PBEsol ΔSCF on r2SCAN+rVV10 geometries gives an O atom (bonded to C, and to Ti of the surface) of intact adsorbed HCHO on TiN(100) (clean surface) (coverage 0.86 per nm²) (remark: not checked against measurements) a core-level O 1s binding-energy shift (relative to O bonded to C in gaseous HCHO, after adding the adsorbate-free surface's work function) of -6.06 eV. HSE06 predicts that the La(Hf)–La(Hf) complex in Hf1 O4 Si1 in I4₁/amd (charge 0, spin 1, about C1 symmetry, nucleus: Hf with 8 O at 2.03 to 2.30 Å, 2.09 Å from the atom with the most spin) (remark: the defect's images may have set the spin's place; the isotropic part lacks core polarization) has a principal ¹⁷⁷Hf hyperfine value (smallest in size) of -8.39 MHz, a principal ¹⁷⁷Hf hyperfine value (middle in size) of -8.84 MHz and a principal ¹⁷⁷Hf hyperfine value (largest in size) of -9.50 MHz. CCSD(T)//ωB97X-D3(BJ) gives the gas-phase ion-pair formation e⁻ + TaF5(NH3) → TaF4(NH3)⁺ + F⁻ + e⁻ (remark: not checked against measurements) a thermochemical threshold energy at 0 K of 9.47 eV. ωB97M-V//ωB97X-D3(BJ) gives the gas-phase dissociation NbF5(PMe3)⁻ → NbF5⁻ + PMe3 (remark: not checked against measurements) a dissociation energy at 0 K of 0.65 eV. rev-vdW-DF2 predicts that the band of the O-H stretch of weakly hydrogen-bonded OH bonded to Hf and Si (one mode per cell) at the reacting site after the step B-O-H* + Hf(NMe2)4 → B-O-Hf(NMe2)3* + HNMe2 (earlier: BCl3 binds at O-H and loses Cl as HCl, then H2O replaces the grafted group's Cl with OH, releasing HCl (twice)) on α-cristobalite SiO2(101) with 4.9 single silanols per nm² (1.6 nm² cell) (remark: such values missed their lab check in r2SCAN+rVV10; the product may have lower forms) has a harmonic wavenumber of 3472 cm-1. HSE06 ΔSCF on r2SCAN+rVV10 geometries gives a Cl atom (bonded to Al; accepting 2 H bonds from O) of intact adsorbed AlMe2Cl on amorphous Si₂N₂O surface with NH₂, OH and NH densities of 1.7, 3.4 and 3.4 nm⁻², respectively (coverage 0.85 per nm²) (remark: not checked against measurements; one small patch, and a learned potential made the glass; the surface is metastable, as it has a lower form) a core-level Cl 2p3/2 binding-energy shift (relative to Cl bonded to Al in gaseous AlMe2Cl) of -1.42 eV. PW6B95-D3(BJ)//ωB97X-D3(BJ) gives the gas-phase oxidative addition NbHCp2 + HCl → NbH2Cp2Cl (remark: the same calculation in ωB97M-V missed its lab check on transition metals' reaction enthalpies; the path may end in a higher isomer of the product) a reaction enthalpy at 298 K of -161.5 kJ/mol. rev-vdW-DF2 gives an ordered monolayer of the thiol C6H6S (R-SH → RS* + ½ H2, R = phenyl) on bare (100)-oriented TiC surface (3.57 molecules per nm², 1 per cell) (remark: this kind of calculation missed its lab check; such changes were mostly too negative) a change in work function on coating of -1.61 eV. PBEsol ΔSCF on r2SCAN+rVV10 geometries gives a Ru atom (in O3Ru; bonded to 3 O, and to Ir of the surface) of the adsorbed product of the step RuO4 → RuO3* + O* on clean (111) surface of iridium (coverage 0.98 per nm²) (remark: not checked against measurements; the product may have lower forms; less sure for a transition metal in a compound) a core-level Ru 3d5/2 binding-energy shift (relative to Ru bonded to 4 O in gaseous RuO4, after adding the adsorbate-free surface's work function) of -7.47 eV. LAK on r2SCAN geometries predicts that an O atom (bonded to 1 In and 2 Ga; 2.12 Å from the defect) at an O vacancy holding one H (charge +1; as H on metal; the missing O was bonded to 3 Ga; nearest metals Ga at 1.7 Å, Ga at 2.0 Å, Ga at 2.3 Å, Ga at 3.3 Å and In at 3.5 Å) in non-crystalline In-Ga oxide of metal composition In:Ga = 1:1 (remark: such values missed their lab check; a learned potential made the glass) has a quadrupole coupling C_Q of ¹⁷O of 5.52 MHz. harmonic transition-state theory on optB88-vdW//rev-vdW-DF2 gives the surface step SiF₂CH₃* → CH₃* + SiF₂* on silicon/titanium-terminated C54-TiSi₂(131), cell axes a < b < c (remark: the same calculation in rev-vdW-DF2 missed its lab check on barriers) a log10 of the forward rate constant in s⁻¹ (200 °C) of 6.0, a log10 of the forward rate constant in s⁻¹ (300 °C) of 7.3, a log10 of the forward rate constant in s⁻¹ (400 °C) of 8.2 and a log10 of the backward rate constant in s⁻¹ (300 °C, per site at unit coverages) of 9.5. HISS gives Al(Si) in 3C-SiC (net spin 1 μB at charge 0 and 0 μB at charge -1) (remark: such values missed their lab check) an effective phonon energy (charge 0, along the 0/-1 configuration coordinate) of 56 meV, a relaxation energy (charge -1, from the geometry of charge 0) of 0.56 eV, a Huang Rhys factor (charge -1, from the geometry of charge 0) of 7.1, an effective phonon energy (charge -1, along the 0/-1 configuration coordinate) of 74 meV and an emission width at 0 K (electron capture at charge 0) of 0.51 eV. r2SCAN+rVV10 gives the etch step *Al + *OH + HBr(g) → *Al-Br + H2O(g) (HBr turning OH into H2O) on Al₂O₃(0001) (α phase) with a hydroxylated surface of 5.1 terminal and 5.1 bridging OH per square nanometre (1.37 nm² cell) (remark: other bonds change too) a zero-point correction to the reaction energy (from the separated reactants to the separated products) of 0.06 eV. r2SCAN+rVV10//rev-vdW-DF2 gives the reaction CN* → C* + N* on Al/Cu-terminated η2-CuAl(001) (axes b < c < a) (remark: the same calculation in rev-vdW-DF2 missed its lab check) an activation barrier from the adsorbed reactant of 3.01 eV. PW6B95-D3(BJ)//ωB97X-D3(BJ) predicts that the prereactive complex in the gas-phase abstraction reaction of O atoms with Ga(C₂H₅)₃ forming Ga(C₂H₄)(C₂H₅)₂ and OH (triplet) (remark: not checked against measurements) has an enthalpy at 298 K relative to the separated reactants of -155.4 kJ/mol. binary-encounter-Bethe (BEB) theory on G0W0 levels//ωB97X-D3(BJ) predicts that gaseous Sc(OH)(OiPr)2 (name: hydroxodiisopropoxoscandium) (remark: not checked against measurements) has an electron-impact ionization rate coefficient (Maxwellian electrons, kT = 2 eV) of 5.6e-16 m³/s, an electron-impact ionization rate coefficient (Maxwellian electrons, kT = 3 eV) of 4.9e-15 m³/s, an electron-impact ionization rate coefficient (Maxwellian electrons, kT = 5 eV) of 3.4e-14 m³/s and an electron-impact ionization rate coefficient (Maxwellian electrons, kT = 10 eV) of 1.8e-13 m³/s.